Computed values

## rhombohedral lithium cyanamide (space group No. 166)
DFT-PBEsol results
calculated band gap: 3.86 eV

## monoclinic SnPt<sub>2</sub>S<sub>2</sub>Se<sub>4</sub> (space group No. 12)
DFT (LDA) results
remark: doubtful: it relaxed to a cell whose proportions differ from the given one's by over 8%
formation energy: -0.48 eV per atom

## monoclinic ScBi<sub>2</sub>AsSe<sub>4</sub>Te<sub>2</sub> (space group No. 8)
PET-OMAD-S+D3(BJ) (machine-learned potential) results
formation energy: -0.52 eV per atom

## monoclinic Na<sub>2</sub>YBiSe<sub>4</sub> (space group No. 10)
B3PW91 results
volume: 26.6 Å³ per atom

## monoclinic LaAg<sub>3</sub>Ga (space group No. 8)
DFT-PBEsol results
formation energy: -0.28 eV per atom

## monoclinic Cd<sub>2</sub>Sn<sub>2</sub>AsSb<sub>3</sub> (space group No. 5), [100] axis strained uniaxially by +3%
GAM results
remark: without LO-TO splitting
highest zone-center phonon: 171 cm⁻¹

## Ag2In (space group R3m)
r2SCAN+D3(BJ)-ATM results
remark: doubtful
mean Fermi velocity: 10.29 10⁵ m/s

## tetragonal Zr<sub>2</sub>N (space group No. 141)
DFT-r2SCAN results
remark: without LO-TO splitting
highest zone-center phonon: 516 cm⁻¹

## orthorhombic InAlAsSb (space group No. 25)
B3LYP results
calculated band gap: 0.83 eV

## rhombohedral Sc<sub>3</sub>C (space group No. 166)
DFT-PBEsol results
phonon-limited resistivity at 300 K: 77.1 μΩ cm

## orthorhombic Mn<sub>3</sub>Si<sub>2</sub>Al (space group No. 65), constrained to the Mn<sub>3</sub>Ga<sub>2</sub>Al lattice
DFT-PBEsol results
calculated band gap: 0.00 eV

## rhombohedral MgBe<sub>2</sub>Zn<sub>2</sub>Se<sub>5</sub> (space group No. 160)
DFT-HSE06 results
calculated smallest direct gap: 3.105 eV